Simulation summary

- clean Cu(111) surface, surface Cu atom (bonded to 9 Cu, and to S of the adsorbate; level with the adsorbate-free surface's top heavy atom; one of 2 alike) beside reacted SOCl2 (split into OS (on Cu) and 2 × Cl (on Cu)), coverage 1.14 × 10¹⁴ cm⁻²: PBEsol ΔSCF on r²SCAN+rVV10 geometries (remark: other products may be lower) Cu 2p3/2 BE (vs. E_F, one-point calibration to experiment) 932.87 eV, Cu 2p3/2 chemical shift referenced to the substrate's own Cu 2p3/2 line 0.06 eV